Rh on Ru's site in amorphous Ru80P20, mean over sites | PBEsol on r2SCAN geometries (remark: not checked against measurements; a learned potential made the glass; sites were chosen for an easy hop of the host's atom) | attractive interaction energy with a neighbouring Ru vacancy (negative if repulsive) 0.10 eV | jump barrier into an adjacent ruthenium vacancy 0.88 eV
amorphous Ru50Ta50 with one Ru atom replaced by V, mean over sites | PBEsol on r2SCAN geometries (remark: not checked against measurements; a learned potential made the glass; only 1 site gave a value; sites were chosen for an easy hop of the host's atom) | attractive interaction energy with a neighbouring Ru vacancy (negative if repulsive) -0.25 eV | jump barrier into an adjacent ruthenium vacancy 0.85 eV
Ru-site Mo in amorphous Ru50Ta50, mean over sites | RPBE on r2SCAN geometries (remark: not checked against measurements; a learned potential made the glass; only 2 sites gave a value; sites were chosen for an easy hop of the host's atom) | attractive interaction energy with a neighbouring Ru vacancy (negative if repulsive) -0.11 eV | jump barrier into an adjacent ruthenium vacancy 0.40 eV
W on Ru's site in amorphous Ru50Zr50, mean over sites | r2SCAN meta-GGA (remark: not checked against measurements; a learned potential made the glass; some hops differ from the host atom's; sites were chosen for an easy hop of the host's atom) | attractive interaction energy with a neighbouring Ru vacancy (negative if repulsive) -0.41 eV
Ir on Ru's site in amorphous Ru50Ta50, mean over sites | PBEsol on r2SCAN geometries (remark: not checked against measurements; a learned potential made the glass; only 2 sites gave a value; sites were chosen for an easy hop of the host's atom) | attractive interaction energy with a neighbouring Ru vacancy (negative if repulsive) 0.09 eV | jump barrier into an adjacent ruthenium vacancy 0.91 eV
Ru-site Ti in amorphous Ru80P20, mean over sites | PBEsol on r2SCAN geometries (remark: not checked against measurements; a learned potential made the glass; sites were chosen for an easy hop of the host's atom) | attractive interaction energy with a neighbouring Ru vacancy (negative if repulsive) 0.21 eV | jump barrier into an adjacent ruthenium vacancy 0.29 eV
Pd on Ru's site in amorphous Ru50Ta50, mean over sites | PBEsol on r2SCAN geometries (remark: not checked against measurements; a learned potential made the glass; only 2 sites gave a value; sites were chosen for an easy hop of the host's atom) | attractive interaction energy with a neighbouring Ru vacancy (negative if repulsive) 0.17 eV | jump barrier into an adjacent ruthenium vacancy 0.61 eV
Ru-site Ir in amorphous Ru46W28N26, mean over sites | PBEsol on r2SCAN geometries (remark: not checked against measurements; a learned potential made the glass; only 2 sites gave a value; sites were chosen for an easy hop of the host's atom) | attractive interaction energy with a neighbouring Ru vacancy (negative if repulsive) 0.03 eV
Ru-site Al in amorphous Ru80P20, mean over sites | r2SCAN meta-GGA (remark: not checked against measurements; a learned potential made the glass; sites were chosen for an easy hop of the host's atom) | attractive interaction energy with a neighbouring Ru vacancy (negative if repulsive) 0.15 eV | jump barrier into an adjacent ruthenium vacancy 0.48 eV